Compound; Symmetry; Case; Method; Result
Li₈HfO₆; R3̄, No. 148; external pressure of 6 GPa; PBEsol; "lattice constant a 5.345 Å; lattice constant c 15.10 Å; density 4.400 g/cm³; mean distance to the nearest neighbour 1.888 Å; shortest distance from Li to its first shell of neighbours 1.834 Å; longest distance from Li to its first shell of neighbours 2.561 Å"
SrCaNb2O6; P4/mmm; -; MACE-MPA-0 (machine-learned potential); volume 13.4 Å³/atom